Calculated properties

Cu<sub>3</sub>InSr<sub>4</sub> in Pmm2, no. 25 by DFT-r2SCAN => elastic stiffness C11 37.7 GPa, elastic stiffness C12 21.0 GPa, elastic stiffness C13 24.5 GPa, elastic stiffness C22 50.5 GPa, elastic stiffness C23 21.6 GPa, elastic stiffness C33 31.7 GPa
Ir<sub>7</sub>Sn<sub>6</sub>Zr<sub>4</sub> in Im-3m, no. 229 by DFT-r2SCAN => elastic stiffness C11 299 GPa, elastic stiffness C12 128 GPa, elastic stiffness C44 93.5 GPa